Compound	Symmetry	System	Method	Average U value from linear response theory [eV]	Average metal–ligand intersite Hubbard V from linear response [eV]	d-projected weight at the valence-band maximum (VBM) within PBEsol+U+V [%]
AlV2O4	I4_1md	element: V	PBEsol+U+V	6.31	1.02	83